DFT results

formula & space group & theory & remark & enthalpy of mixing ΔH_mix from the Imma end members LaInO₃ and LaGaO₃ [meV atom⁻¹] \\
\hline
ordered LaIn₀.₅Ga₀.₅O₃ & C2/m, monoclinic & rVV10 & doubtful: it includes the strain energy of another functional's geometry & 11.10 \\